Calculated properties

thermal ALD, Ni(tmeda)Cl₂ → N₂H₄, Ni on Ni(111), doses: 10 Pa for 2 s then 100 Pa for 10 s, with 5 s purges, tmeda: tetramethylethylenediamine
functional: a mean-field microkinetic model on optB88-vdW//rev-vdW-DF2 (worse than guessing on published processes)
remark: this model missed its lab check; the model has no sink for the precursor's carbon, so any that stays limits growth; saturation is unsure, as dense layers rebuild the surface; self-limited growth, with solid Ni3N (which is unstable to its elements at 300 °C, and so stands for an impure film) favoured
net Ni growth per cycle (300 °C): 1.3 atoms/nm²

thermal ALD of NiSi on Ni/Si-terminated NiSi(111) from Ni(EtCp)2, then SiH4, doses: 10 Pa for 2 s then 100 Pa for 10 s, with 5 s purges
functional: a mean-field microkinetic model on rev-vdW-DF2 (worse than guessing on published processes)
remark: this model missed its lab check; growth from the precursor alone may be false; the model has no sink for the precursor's carbon, so any that stays limits growth; self-limited growth
net Ni growth per cycle (100 °C): 0.32 atoms/nm²
net Si growth per cycle (100 °C): 0.34 atoms/nm²